Computed values

Within r2SCAN+D3(BJ)-ATM, SnThK₂Se₄ (space group P2/m, No. 10) is found to have an electron effective mass of 0.89 m_e.
Within DFT (PBEsol), Na3SH (space group Pm-3m) is found to have an electron effective mass of 0.36 m_e.
ZnSc4As4S (space group R3m) was studied in DFT (r2SCAN), where its electron effective mass equals 3.95 m_e.
scandium vanadate (space group Cmcm, No. 63) was studied in DFT (r2SCAN), where its electron effective mass equals 1.15 m_e.
Within DFT (r2SCAN), AgSr₂As (space group R-3m, No. 166) is found to have an electron effective mass of 0.27 m_e.
Within TASK, HfSnS4 (space group I-4) is found to have an electron effective mass of 0.64 m_e.
Within r2SCAN+rVV10, P₂Te₂O₇ (space group C2/m, No. 12) is found to have an electron effective mass of 0.54 m_e.
Within vdW-DF3-opt2, InBa₃O₄F (space group I4/mcm, No. 140) is found to have an electron effective mass of 0.45 m_e.
Within DFT (PBEsol), AgLiB₂Te₄ (space group I-4, No. 82) is found to have an electron effective mass of 0.75 m_e.
BaSr3Mg2P4 (space group Cm) was studied in DFT (PBEsol), where its electron effective mass equals 0.41 m_e.
Within LAK, PbAuAgO₂ (space group C2/c, No. 15) is found to have an electron effective mass of 0.45 m_e.
Within DFT (r2SCAN), Ca3MgC4N8 (space group R-3m) is found to have an electron effective mass of 0.59 m_e.
AuPS₂ (space group Cm, No. 8) was studied in rev-vdW-DF2 (remark: doubtful), where its electron effective mass equals 0.37 m_e.
Within DFT (LDA), LiTaOsGe (space group F-43m) is found to have an electron effective mass of 0.35 m_e.
GdHBr₂ (space group P6₃/mmc, No. 194) was studied in LDA+U, where its electron effective mass equals 0.91 m_e.
Cs3Ga3SbAs2H3 (space group R3) was studied in DFT (r2SCAN), where its electron effective mass equals 0.09 m_e.